Calculated properties

Calculations on hexagonal MoSeS (space group P6̄m2, #187) (at 600 K) with r2SCAN+rVV10 yield a median speed of heat-carrying phonons along the highest-κ direction of 2.8 km s⁻¹ and a median relaxation time τ of the heat carriers in the direction of maximum thermal conductivity of 15 ps.
With r2SCAN+rVV10, we obtain for orthorhombic Ga₂Te₅ (space group Cmc2₁, #36) (at 300 K) a median speed of heat-carrying phonons along the highest-κ direction of 1.2 km s⁻¹ and a median relaxation time τ of the heat carriers in the direction of maximum thermal conductivity of 16 ps.
With r2SCAN+rVV10, we obtain for rhombohedral NiPS₃ (space group R3̄, #148) (at 600 K) a median speed of heat-carrying phonons along the highest-κ direction of 3.2 km s⁻¹ and a median relaxation time τ of the heat carriers in the direction of maximum thermal conductivity of 5.4 ps.
With r2SCAN+rVV10, we obtain for Ba2CaAl2As4 (space group C2/m) (at 300 K) a median speed of heat-carrying phonons along the highest-κ direction of 1.5 km s⁻¹ and a median relaxation time τ of the heat carriers in the direction of maximum thermal conductivity of 8.8 ps.